a-InGaO (In:Ga = 1:5), Ga atom (bonded to 4 O; to 5 O without the defect; 2.36 Å from the defect) at an O vacancy (charge +2; the missing O was bonded to 1 In and 2 Ga; nearest metals Ga at 2.4 Å, Ga at 2.6 Å, In at 2.6 Å, In at 3.0 Å and Ga at 3.1 Å)
functional: r²SCAN
remark: such values missed their lab check; a learned potential made the glass; includes a lasting rearrangement of the glass
quadrupole coupling C_Q of ⁷¹Ga: -12.0 MHz
field-gradient asymmetry η: 0.16

Ga2O3 in the amorphous phase, Ga atom (bonded to 4 O at 1.83 to 1.91 Å) (the higher in coupling of 2 such), defect-free, quenched sample 5
functional: LAK on r2SCAN geometries
remark: such values missed their lab check; a learned potential made the glass
quadrupole coupling C_Q of ⁷¹Ga: 15.3 MHz